Simulation summary

Ta3B2 [P4/mbm]; rSCAN (remark: doubtful: it includes the strain energy of another functional's geometry); formation energy from the elements: -0.73 eV per atom
orthorhombic SrRuO3, (001) face, t_film = 11.2 Å; DFT-PBE; net spin moment: 0.39 μ_B/atom